Calculated properties

formula; symmetry; method; C_abs/V of a small sphere in water (400–700 nm) [μm²/μm³]; C_abs/V of a small sphere in water (700–1350 nm) [μm²/μm³]
AgSc2InTe4; Cmcm; r²SCAN+rVV10; 10; 1.8